DFT results

1. ordered In0.5Ga0.5S in No. 187, neutral Ga-on-In antisite (Ga(In)), 32-atom cell, from the pure elements: PBE+D3(BJ) defect formation energy -0.29 eV
2. CsCl-type thallium iodide in No. 221, neutral I monovacancy (V(I)), 32-atom cell, I-rich: DFT (r2SCAN) defect formation energy 2.66 eV